Simulation summary

GGA-PBE gives Ge substituting for Si in NbSiAs in P4/nmm (1 in 8) a ΔE_sub of 0.48 eV.
PBE+D3(BJ) gives Br on the S site in Hg3S2Te in No. 5 (1 out of 8) a ΔE_sub of 0.21 eV.